formula; space group; case; theory; remark; result
rhombohedral strontium silver antimonide SrAg4Sb2; R-3m, No. 166; at the r2SCAN equilibrium geometry; r2SCAN + Boltzmann transport with a constant mean free path; not checked against measurements; "Δρ_⊥/ρ_0 (orbital, averaged over three axes, Bλ = 100 T·nm) 1.5 %; Δρ_⊥/ρ_0 (orbital, averaged over three axes, Bλ = 1000 T·nm) 64 %; orbital Δρ/ρ (B ∥ I, three-axis average, Bℓ = 100 T nm) 0.54 %; orbital Δρ/ρ (B ∥ I, three-axis average, Bℓ = 1000 T nm) 17 %"
non-crystalline Ga-Zn oxide of metal composition Ga:Zn = 1:5; -; "O atom (neighbours Zn at 1.98 Å (which has 3 O), Zn at 1.99 Å (4 O), Zn at 2.01 Å (4 O), Zn at 2.07 Å (4 O); 2.41 Å from the defect) at an O vacancy holding two H (charge +1; as two H on metals; the missing O was bonded to 2 Ga and 1 Zn; nearest metals Ga at 1.7 Å, Zn at 1.8 Å, Ga at 2.9 Å, Zn at 3.5 Å and Zn at 3.5 Å)"; LAK on r2SCAN geometries; "a learned potential made the glass; this form is never the stable one in HSE06"; "s-channel spin population in the atom's projector augmented-wave sphere 0.005 electrons; n_p↑ − n_p↓ within the atomic PAW sphere 0.123 electrons"
gas-phase dissociative ionization e⁻ + n-Si4H10 → SiH3SiH2SiH2 + SiH3⁺ + 2 e⁻; -; parent molecule: tetrasilane; CCSD(T)//ωB97X-D3(BJ); not checked against measurements; thermodynamic energy threshold E_thr at 0 K 11.27 eV
fluorine adatom on a clean palladium (111) surface; -; adsorbate density 0.95 nm^-2; r2SCAN+rVV10; -; shortest F_ads–Pd_surf bond distance 2.22 Å
Pd2B; Pnnm; r2SCAN structure, axes c < a < b; PBEsol + Boltzmann transport with a constant mean free path; "the same calculation in r2SCAN missed its lab check; so anisotropic that a polycrystal's value can lie far from the mean"; "weak-field ordinary Hall coefficient at 295 K with the magnetic field along the a axis 2.13 ×10⁻¹⁰ m³/C; ordinary Hall coefficient R_0 at 295 K in a weak field parallel to b (negative for electron-like carriers) -0.993 ×10⁻¹⁰ m³/C; ordinary Hall resistivity per unit field ρ_H/B at 295 K for weak B along c (negative for electron-like conduction) 1.09 ×10⁻¹⁰ m³/C; 295 K ordinary Hall coeff. (low field, avg. over directions, − for electrons, + for holes) 0.744 ×10⁻¹⁰ m³/C"
gaseous Ru(allyl)I(CO)3; -; name: (allyl)tricarbonyliodoruthenium; ωB97X-D3(BJ); -; "max. bond angle C-Ru-I 174 °; smallest C-Ru-allyl angle 94 degrees; largest C-Ru-allyl angle 130 degrees; I-Ru-allyl angle 93 degrees"
adsorbate-free cubic-phase TaN(100) with structural distortion; -; "O atom (bonded to Ta of the surface; one of 2 alike) of reacted O2 (split into 2 × O (on Ta)), 0.65 nm⁻² coverage"; PBEsol ΔSCF on r2SCAN+rVV10 geometries; "its lab check passed, but had no case like this; the thin slab distorts; the surface is metastable, as it has a lower form; the slab is probably too thin, so it may be 0.4 eV off; other products may be lower"; BE(O 1s) relative to the Fermi edge with single-line experimental calibration 530.11 eV
ilmenite-type CaTiO3; -; stress-free, space group R-3; HSE06 on r2SCAN+rVV10 geometries; "not checked against measurements; the ilmenite-type cell's phonons weren't tested"; calculated band gap E_g 5.48 eV
Al dopant on the Zn sublattice at the (11-20)-plane 180° domain wall in wurtzite ZnO; -; armchair IDB, q = +1, 1 defect per 116 Å² of wall, rigid planar wall motion; r2SCAN on r2SCAN+rVV10 geometries; not checked against measurements; domain-wall motion barrier without the defect, for the same wall area 0.966 eV
the gas-phase reaction Zr(OMe)3(OiPr) → Zr(OMe)3 + OiPr; -; -; a collision-limit estimate on CCSD(T)//PBE0-D3(BJ); not checked against measurements; "upper-limit estimate of log10(k_∞ / s⁻¹) at T = 200 °C -33.5; upper-limit estimate of log10(k_∞ / s⁻¹) at T = 300 °C -24.1; upper-limit estimate of log10(k_∞ / s⁻¹) at T = 400 °C -17.5"
reaction ZrH2Cl(g) + e⁻ → ZrH2(g) + Cl⁻(g); -; -; CCSD(T)//ωB97X-D3(BJ); "not checked against measurements; a structure keeps a stray imaginary mode"; thermodynamic energy threshold E_thr at 0 K 1.88 eV
yttrium-doped wurtzite AlN (16.7% of cation sites); -; (0001) film, in-plane biaxial strain +2%, a single quasi-random Al40Y8N48 configuration; PBEsol; the same calculation in r2SCAN+rVV10 missed its lab check; k_t^2 16.9 %
the reaction chain-C6* → 2 CCC* on Co/Si-terminated CoSi(100); -; chain-C6: a chain of bare carbon atoms; optB88-vdW//rev-vdW-DF2; not checked against measurements; reaction energy for separately adsorbed reactants and products 0.48 eV
Si0.5Ge0.5(100)-(2×1):H (one H bonded to each dimer atom); -; "band of the symmetric Hf-N stretch of N bonded to two C and Hf (mixed with the rock of CH3 bonded to N; one mode per cell) at the reacting site after the step Si-H* + Hf(NMe2)4 → Si-Hf(NMe2)3* + HNMe2, cell area 1.2 nm²"; PBEsol; "one random arrangement of the alloy; the product may have lower forms"; harmonic wavenumber 521 cm-1
substitutional N on the O site in amorphous In-Ga-O (In:Ga = 2:1); -; O site originally coordinated by four In atoms at 2.12, 2.15, 2.24 and 2.26 Å; HISS; "a learned potential made the glass; not checked against measurements, and a related check on crystals missed; one site in one model"; "energy change on filling the oxygen vacancy from ½N2 (charge 0 before and -1 after, Fermi level at the conduction band edge, negative if favourable) -0.62 eV; energy change on filling the oxygen vacancy from ½N2 (charge +2 before and -1 after, Fermi level at the conduction band edge, negative if favourable) -0.92 eV"
underdense amorphous InGaZnO4 of density 4.75 g/cm³; -; "O atom (bonded to 3 In; 3.18 Å from the defect) at interstitial H (charge +1; as a hydroxyl; nearest metals In at 2.8 Å, In at 2.8 Å, Ga at 2.8 Å, In at 2.9 Å and Ga at 2.9 Å)"; LAK on r2SCAN geometries; "such values missed their lab check; a learned potential made the glass"; C_Q(¹⁷O) 4.96 MHz
beta-Si3N4; P63/m; As on Si's site, charge 0, spin 1/2, about Cs symmetry, nucleus: As with 4 N at 1.84 to 1.93 Å, part of the defect and with the most spin; PBEsol on HSE06 geometries; "this charge is never the stable one; the isotropic part lacks core polarization; in a test radical the isotropic part was over 25% off the all-electron value"; "isotropic part of the ⁷⁵As hyperfine interaction 4864 MHz; axial hyperfine interaction parameter b for ⁷⁵As (where A∥ = a + 2b) 36.3 MHz"
zinc blende AlN doped with 25% In on the cation sites; -; σ = 0, single SQS configuration, Al36In12N48; r2SCAN+rVV10; not checked against measurements; relative energy with respect to the wurtzite phase 37.1 meV per formula unit
EtSH adsorbed on amorphous SiO2 with 4.1 F per nm²; -; coverage 0.69 per nm², intact; r2SCAN+rVV10; "one small patch, and a learned potential made the glass; the surface is metastable, as it has a lower form"; "distortion energy of the surface on adsorption 0.02 eV; ΔE_def of the adsorbate 0.00 eV; interaction term of the adsorption energy, with adsorbate and surface in their deformed geometries -0.47 eV; adsorption energy contribution from nonlocal vdW correlation -0.28 eV"
CHOH on EtCp-precovered Ru(0001) (1.9 EtCp/nm²); -; surface cell area 1.59 nm²; rev-vdW-DF2; "this method missed its lab check on clean surfaces; an adsorbed state may be short-lived; the clean surface's cell may differ in width"; weakening of adsorption relative to the clean surface (positive if weaker) 0.10 eV
reaction [NiCl2]2(g) + 4 Si2Cl6(g) → Ni2Si(s) + 7 SiCl4(g); -; -; ωB97M-V with measured sublimation enthalpies and rev-vdW-DF2's formation energy of the solid; this method missed its lab check; enthalpy of reaction at 298 K -6.65 eV
vacant O site in amorphous In–Zn oxide (In:Zn = 1:5); -; -; DD-PBE0; "a learned potential made the glass; not checked against measurements"; inter-site standard deviation of the lowest single-step vacancy migration energy, charge +2 0.36 eV
shorted capacitor of monoclinic (P21/c) Hf0.5Zr0.5O2 (001) between Si-ended CoSi2(001) electrodes; -; 8 cation planes thick, ordered alloy, clamped to the polar phase's lattice, twofold axis a along the polar phase's long axis, fluorite-type CoSi2 strained to fit the film, abrupt single-domain model, at the narrower of its two interfaces; r2SCAN+rVV10; "not checked against measurements; the electrode is strained by up to 5.1%"; "out-of-plane separation Δz between the film's outermost cations and the electrode's terminating plane 2.59 Å; first-layer buckling of the electrode 0.17 Å; Bader charge per unit area of the electrode half nearer the interface 2.66 e/nm²; average atoms-in-molecules (AIM) charge q(O) of the film's outermost oxygen -1.49 e; height of the film's outermost O atom relative to its last cation plane 0.99 Å"
pristine Pt(111); -; butanal adsorbed, 1.07 nm² supercell; RPBE//r2SCAN+rVV10; "not checked against measurements; its electronic state is in doubt"; adsorption energy for molecular (undissociated) adsorption, negative if favourable 0.65 eV